Calculated properties

Compound	Space group	System	Theory	Remark	Result
gaseous CuF(NH2)	-	name: amidofluorocopper	CCSD(T)//ωB97X-D3(BJ)	not checked against measurements	vertical ionization energy 10.08 eV; vertical electron affinity 2.43 eV; adiabatic electron affinity 2.53 eV; anion vertical detachment energy 3.14 eV
gas-phase ion-pair formation e⁻ + MoCp2H2 → MoCpH2⁺ (rearranged) + Cp⁻ + e⁻	-	-	r2SCAN-D4//ωB97X-D3(BJ)	not checked against measurements	thermochemical threshold energy at 0 K 9.82 eV
germanium	-	substitutional Re dopant, at the measured lattice, charge -1, atom: Ge with 1 Re at 2.39 Å and 3 Ge at 2.46 Å, 2.4 Å from the defect	r2SCAN ΔSCF	such values missed their lab check; one k-point can split like atoms by about 0.3 eV	core-level Ge 2p binding-energy shift (relative to the perfect crystal) -0.75 eV; initial-state part of the Ge 2p shift (relative to the perfect crystal) -0.74 eV; final-state (screening) part of the Ge 2p shift (relative to the perfect crystal) -0.01 eV
gas-phase reaction GaH2(OH) → GaH2 + OH	-	-	ωB97M-V//PBE0-D3(BJ)	not checked against measurements	bond dissociation enthalpy at 298 K 447.7 kJ/mol; Gibbs energy of reaction at 298 K and 1 bar 404 kJ/mol; Gibbs energy of reaction at 500 K and 1 bar 375 kJ/mol; Gibbs energy of reaction at 700 K and 1 bar 345 kJ/mol
neutral S atom interacting with a neutral Mn atom in vacuum	-	lowest electronic state found, interaction energy divided by the bare nuclear Coulomb repulsion	scalar-relativistic r2SCAN	not checked against measurements	screening function (0.5 Å apart) 0.0706; screening function (0.6 Å apart) 0.0495; screening function (0.7 Å apart) 0.0346; screening function (0.8 Å apart) 0.0230; screening function (0.9 Å apart) 0.0153; screening function (1 Å apart) 0.0105
gas-phase dissociation Ge(OH)(OtBu) → Ge(OtBu) + OH	-	-	ωB97M-V//ωB97X-D3(BJ)	not checked against measurements	bond dissociation energy at 0 K 4.50 eV
Mo(C6H6)2 adsorbed on Mo/N-terminated β-Mo2N(001)	-	-	detailed balance with unit sticking on optB88-vdW//rev-vdW-DF2	the same calculation in rev-vdW-DF2 missed its lab check on binding energies	log10 of the desorption rate constant in s⁻¹ (200 °C) -0.6; log10 of the desorption rate constant in s⁻¹ (300 °C) 2.5; log10 of the desorption rate constant in s⁻¹ (400 °C) 4.6
Mg2 Rh1	I4/mmm	-	RPBE + Boltzmann transport	the same calculation in r2SCAN missed its lab check	electron mean free path at 295 K, as ρλ over the phonon-limited resistivity (along a) 20.2 nm; electron mean free path at 295 K, as ρλ over the phonon-limited resistivity (along c) 20.8 nm; current-weighted electron mean free path at 295 K (along a) 21.5 nm; current-weighted electron mean free path at 295 K (along c) 21.8 nm
HF* + * → F* + H* on Si-terminated Mo3Si(110), with * a surface site	-	-	harmonic transition-state theory on optB88-vdW//rev-vdW-DF2	the same calculation in rev-vdW-DF2 missed its lab check on barriers	log10 of the forward rate constant in s⁻¹ (200 °C) 9.3; log10 of the forward rate constant in s⁻¹ (300 °C) 9.7; log10 of the forward rate constant in s⁻¹ (400 °C) 10.0; log10 of the backward rate constant in s⁻¹ (300 °C, per site at unit coverages) 1.5; log10 of the reaction probability per collision from the gas (300 °C) -2.3
polar orthorhombic (Pca21) HfO2 with Dy on 18.8% of the cation sites and compensating vacancies on 4.69% of the O sites	-	stress-free, one quasi-random Hf26Dy6O61 cell	DFT-r2SCAN	not checked against measurements; the polar phase is strongly distorted	lattice constant a 5.231 Å; lattice constant b 5.113 Å; lattice constant c 5.138 Å
single Mn atom on freestanding 1T-PtSe2 monolayer with two Se vacancies at nearest sites on opposite faces	-	-	HSE06+rVV10 on r2SCAN+rVV10 geometries	the same calculation in r2SCAN+rVV10 missed its lab check; a lower state that displaces an atom of the sheet isn't counted	binding energy (at its deepest site, against the free atom, positive if bound) 3.96 eV; energy relative to an adatom on the pristine sheet (at its deepest site) -2.21 eV
reaction Al(Me-amd)(CH3)2* → Al(Me-amd)(CH3)* + CH3* on Ru(0001)	-	Me-amd: N,N'-dimethylacetamidinate	harmonic transition-state theory on rev-vdW-DF2	this method missed its lab check on barriers	log10 of the backward rate constant in s⁻¹ (300 °C, per site at unit coverages) 7.0; log10 of the reaction probability per collision from the gas (300 °C) 0.0
rutile tin(IV) oxide	P42/mnm	Sn-site Zn, most stable configuration of each charge state	HSEsol	not checked against measurements	transition level above valence band (-1/-2) 1.16 eV; pressure coefficient of the transition level's height above the valence band (-1/-2) 0 meV/GPa; pressure coefficient of the transition level's depth below the conduction band (-1/-2) 54 meV/GPa
gaseous SbH2Br⁺	-	doublet, rearranged, cation of: bromodihydridoantimony	ωB97X-D3(BJ)	-	Hirshfeld charge on the Sb atom 0.55 e; least positive Hirshfeld charge on one H atom -0.01 e; most positive Hirshfeld charge on one H atom 0.17 e; Hirshfeld charge on the Br atom 0.28 e; Hirshfeld spin population on the Sb atom 0.94; lowest Hirshfeld spin population on one H atom 0.00
gas-phase dissociative ionization e⁻ + HfCl3(OtBu) → HfCl3 + OtBu⁺ (rearranged) + 2 e⁻	-	-	ωB97M-V//ωB97X-D3(BJ)	not checked against measurements	thermochemical threshold energy at 0 K 11.36 eV
mono-H-terminated Si(100)-(2×1) (one H bonded to each dimer atom)	-	etch step (*Si)2(*SiH)SiF + HCl(g) → (*Si)2SiClF + *SiH2 (HCl breaking the Si-Si dimer bond), A = 1.18 nm² per surface cell	transition-state theory on RPBE//r2SCAN+rVV10	r2SCAN+rVV10 missed its lab check on barriers	log10 of the rate of crossing the barrier in s⁻¹ (from the gas at 1 Torr, per free site, 25 °C) -23.0; log10 of the rate of crossing the barrier in s⁻¹ (from the gas at 1 Torr, per free site, 250 °C) -11.8; log10 of the rate of crossing the barrier in s⁻¹ (from the gas at 1 Torr, per free site, 600 °C) -5.7
interstitial O in the Cu(111) subsurface	-	2.0 O atoms/nm², lowest-energy site within 2.15 Å below the surface	rev-vdW-DF2	-	height of O above the clean surface's top atoms -0.70 Å; distance from O to the nearest Cu 1.91 Å; Bader charge of O -1.07 e
bare Ru(0001) versus β-Si3N4(0001) with 6.0 OH and 6.0 NH per nm²	-	initial uptake of (ethylcyclopentadienyl)(pyrrolyl)ruthenium with no inhibitor, precursor at 10 Pa	transition-state theory on optB88-vdW//r2SCAN+rVV10 (no better than guessing on published processes)	r2SCAN+rVV10 missed its lab check on sticking probabilities; first steps on ideal surfaces, not a film's selectivity; the slab has a lower form; this approach missed its lab check on selectivity; uptake on Ru(0001) may be too high	log10 of the uptake rate on Ru(0001) over that on hydroxylated Si3N4 (150 °C) 8.2; log10 of the uptake rate on Ru(0001) over that on hydroxylated Si3N4 (250 °C) 6.6; log10 of the uptake rate on Ru(0001) over that on hydroxylated Si3N4 (350 °C) 5.7
amorphous Al2O3 with 7.2 OH/nm²	-	reaction O-H* + PCl3 → O-PCl2* + HCl, 1.11 nm² supercell, gas pressure 10 Pa	transition-state theory on HSE06-D3(BJ)//r2SCAN+rVV10	r2SCAN+rVV10 missed its lab check on sticking probabilities; a lower path may exist; includes a surface proton's move; one patch of a glass that a learned potential made; other bonds change too; the slab has a lower form	Arrhenius activation energy of the reaction from the adsorbed state (250 °C) 0.86 eV; log10 of the rate constant of the reaction from the adsorbed state in s⁻¹ (250 °C) 3.7
amorphous InGaZnO4 (cooled at 3 K/ps)	-	O atom (bonded to 2 In and 2 Zn; 3.09 Å from the defect) at an O vacancy holding one H (charge -1; as H on metal; the missing O was bonded to 2 In and 1 Ga; nearest metals Ga at 1.5 Å, In at 1.8 Å, In at 2.3 Å, Zn at 3.1 Å and Zn at 3.2 Å)	DFT-r2SCAN	not checked against measurements; a learned potential made the glass; it may ionize in a larger cell; metals trap two of the electrons, and in HSE06 such forms are almost never as stable as charge +1; without the cell's charged background, about 0.2 eV higher per unit of positive charge; with the core hole its sign may differ	initial-state O 1s binding-energy shift (relative to its element's mean in the defect-free film) 0.01 eV; initial-state O 1s binding-energy shift (relative to the same atom without the defect) -0.35 eV
slab model of the monoclinic Hf0.5Zr0.5O2 (001) surface (P21/c, free-standing, 6 cation layers)	-	alternating Hf/Zr layers, 1 × (3 O → 2 N) substitution per face per 27 Å² cell	PBEsol on r2SCAN+rVV10 geometries	not checked against measurements	surface energy (mean of both faces, relative to the crystal and free NH3 and H2O at 0 K) 4.6 J/m2; energy relative to the bulk monoclinic (P21/c) phase and free NH3 and H2O at 0 K 1286.3 meV per cation; energy of the crystal that it was cut from relative to the bulk monoclinic (P21/c) phase 0.1 meV per cation; energy change from the bare film (per 3 O replaced by 2 N, taking up NH3 and giving off H2O, negative if favorable) 5.028 eV; magnitude of the difference between its faces' vacuum levels 0.04 eV
wurtzite Al0.75Sc0.25N with Gd on 4.17% of the cation sites	-	stress-free, one quasi-random Al34Sc12Gd2N48 cell	r2SCAN+rVV10	-	static permittivity perpendicular to c (at fixed strain) 9.46; static permittivity along c (at fixed strain) 12.48
surface reaction CO* → C* + O* over the Si-terminated (111) plane of CoSi2	-	-	harmonic transition-state theory on rev-vdW-DF2	this method missed its lab check on barriers; the surface itself rearranges; a much lower path may exist	log10 of the forward rate constant in s⁻¹ (200 °C) -10.5; log10 of the forward rate constant in s⁻¹ (300 °C) -6.6; log10 of the forward rate constant in s⁻¹ (400 °C) -3.9; log10 of the backward rate constant in s⁻¹ (300 °C, per site at unit coverages) 7.0; log10 of the reaction probability per collision from the gas (300 °C) -9.7
neutral Li atom interacting with a neutral Pd atom in vacuum	-	positive sign corresponds to δ+ on Pd, lowest electronic state obtained	scalar-relativistic r2SCAN	-	dipole moment (0.8 Å apart) -2.05 D; dipole moment (0.9 Å apart) -2.75 D; dipole moment (1 Å apart) -3.06 D; dipole moment (1.1 Å apart) -3.06 D; dipole moment (1.2 Å apart) -2.94 D; dipole moment (1.3 Å apart) -2.80 D